DFT results

CuCl(110), ligand transfer Cl* + Htfac → tfac* + HCl (tfac = trifluoroacetylacetonate), which hands tfac to a top Cu atom (originally bonded to 3 Cl), 1.60 nm² cell by RPBE//r²SCAN+rVV10 (remark: r2SCAN+rVV10 missed its lab check on barriers; includes a rearrangement after desorption; no saddle was found; the whole slab distorted, so it may not be the real surface) => highest overall barrier between any state and a later state, with the desorption step counted 1.97 eV